With r2SCAN+rVV10, we obtain for isolated C adatom on an h-BN monolayer (remark: the adatom is metastable, as it's lower once it enters or rearranges the surface) a distance to the nearest N atom (at its lowest site) of 1.61 Å, a height above the clean surface's outermost atom (at its lowest site) of 1.75 Å, a Bader charge (at its lowest site) of -0.24 e and a magnitude of its Hirshfeld spin moment (at its lowest site) of 1.32 μB.